Calculated properties

vdW-DF-cx gives ZrTiMoN₃ (space group Pm, no. 6) a density of states within about 0.4 eV of the Fermi level of 0.349 states/eV per atom.
PBE predicts that Sn substituting for Ga in GaAlN2 (space group Pmc21) (1 in 8) (remark: doubtful: it includes the strain energy of another functional's geometry) has a substitution energy of 3.3 eV.
PET-OMat-S (machine-learned potential) predicts that a neutral S vacancy (V_S) (site 5 of 7) in Ta₃NbS₇Se (space group P3m1, no. 156) (36 atoms per supercell, pure elements as reference) (remark: doubtful: it includes the strain energy of another functional's geometry) has a defect formation energy of 3.0 eV.
PBEsol predicts that W2NiAl5 (space group P4/mmm) has a largest spin moment on one atom of 0.161 μB.